crystal	space group	case	functional	remark	result
Pt₂Te₃	No. 12	-	optB88-vdW	-	electronic density of states near the Fermi level (within about 0.4 eV) 0.324 states/eV per atom
Nb₂WMoSe₈	No. 156	Va_Se⁰ (site 4 of 8), 36-atom supercell	GFN1-xTB (tight binding)	doubtful: it relaxed to a cell whose proportions differ from the given one's by over 8%	electronic density of states near the Fermi level (within about 0.4 eV) 0.589 states/eV per atom
Y₂IrPd₃Ga₄	No. 115	-	BLYP	-	electronic density of states near the Fermi level (within about 0.4 eV) 0.566 states/eV per atom
yttrium monocarbide (YC)	No. 12	(010) slab, d_slab = 5.2 Å	r2SCAN meta-GGA	-	vacuum work function 3.18 eV
TiCo₂P₂	No. 164	-	WC	-	electronic density of states near the Fermi level (within about 0.4 eV) 0.746 states/eV per atom
Ti₂RuRh(110)	No. 225	d_slab = 10.8 Å	r2SCAN meta-GGA	-	surface energy σ 2.07 J m⁻²
Hf₄NbN₄	No. 87	Hf_Nb⁰, 36-atom supercell	r2SCAN meta-GGA	-	electronic density of states near the Fermi level (within about 0.4 eV) 0.315 states/eV per atom
Co₆BSiGe	No. 174	-	PBEsol+SOC	-	electronic density of states near the Fermi level (within about 0.4 eV) 1.118 states/eV per atom; max. atomic spin moment m_s 0.941 μ_B; maximum magnitude of the site-projected orbital moment 0.035 μ_B; mixing energy relative to Co₆BSi₂ and Co₆BGe₂ in the P6̄2m structure 1.938 meV/atom
TaCoCuAl	No. 99	Fe_Co, 1 out of 8	HSE06 hybrid DFT	-	electronic density of states near the Fermi level (within about 0.4 eV) 0.401 states/eV per atom
YCu₄Zn₂(100)	No. 139	d_slab = 12.7 Å	DFT (PBEsol)	-	surface energy σ 1.64 J m⁻²
RbAuC2	P4/mmm	(110) surface, 12.6 Å film	r2SCAN meta-GGA	-	E_vac − E_CBM 2.57 eV
CaScCu₂Ge₂(112̄0)	No. 164	d_slab = 6.3 Å	DFT-LDA	-	theoretical band gap 0.00 eV